Calculated properties

## Fe4B6O13 in I-42m
r2SCAN+U results
shear modulus μ: 76 GPa
modulus of elasticity in tension: 202 GPa

## Y3CN in C2/m
DFT-r2SCAN results
bulk elastic modulus: 94 GPa

## Pb$_{2}$CdS$_{3}$ (lead cadmium sulfide) in P-3m1, #164, carriers: both
DFT-HSE06 results
HSE06 electron effective mass along the lightest direction: 0.25 m0
maximum eigenvalue of the electron effective mass tensor at the HSE06 level: 0.35 m0
assured electron DOS mass m$_{de}$ calculated with the HSE06 hybrid functional: 0.24 m0
HSE06 Fermi surface complexity factor for electrons: 4.2
assured electron complexity factor (HSE06): 1
minimum vertical separation between the two lowest conduction bands near the CBM (HSE06): 1.48 eV

## Bi8TiF6 in P21/m
DFT-r2SCAN results
volumetric mass density: 7.68 g cm⁻³
decomposition energy ΔE$_{d}$ (compound minus competing phases): 56 meV/atom
energy of cohesion: 3.51 eV atom⁻¹